Calculated properties

harmonic transition-state theory on optB88-vdW//rev-vdW-DF2 run on CH3CH2C(O)CCHCHCH* → CH3CH2C(O)CCHCHC* + H* on Co(0001) (remark: the same calculation in rev-vdW-DF2 missed its lab check on barriers) finished: decadic logarithm of the forward rate coefficient in s⁻¹ at 200 °C = 9.1, decadic logarithm of the forward rate coefficient in s⁻¹ at 300 °C = 9.9, decadic logarithm of the forward rate coefficient in s⁻¹ at 400 °C = 10.4, log₁₀(k_−1/s⁻¹), reverse step, per site with θ = 1 for each reacting adsorbate, T = 300 °C = 8.6
PW6B95-D3(BJ)//ωB97X-D3(BJ) run on vapor-phase SiCl2 insertion into a bond of NbCl5 producing Nb(SiCl3)Cl4 (remark: the same calculation in ωB97M-V missed its lab check on transition metals' reaction enthalpies) finished: enthalpy of reaction at 298 K = -139.2 kJ/mol
r²SCAN run on a-In–Ga–Zn–O with cation ratio In:Ga:Zn = 1:2:1, O atom (bonded to 2 Ga and 2 Zn; 3.11 Å from the defect) at an O vacancy (charge +2; the missing O was bonded to 3 Ga; nearest metals Ga at 2.5 Å, Ga at 2.6 Å, Ga at 2.8 Å, Zn at 3.5 Å and Ga at 3.6 Å) (remark: such values missed their lab check; a learned potential made the glass; includes a lasting rearrangement of the glass) finished: C_Q (e²qQ/h) of ¹⁷O = 2.83 MHz, electric-field-gradient (EFG) asymmetry η = 0.69
HSE06 on r2SCAN geometries run on reduced-density amorphous InGaZnO4 (ρ = 5.24 g cm⁻³), In atom (bonded to 5 O; 3.72 Å from the defect) at interstitial H (charge -1; as H on metal; nearest metals In at 1.8 Å, In at 2.9 Å, Zn at 3.3 Å, In at 3.4 Å and Zn at 3.5 Å) (remark: such values missed their lab check, which had only other elements; a learned potential made the glass; usually not the lowest form at this charge) finished: C_Q(¹¹⁵In) = 216 MHz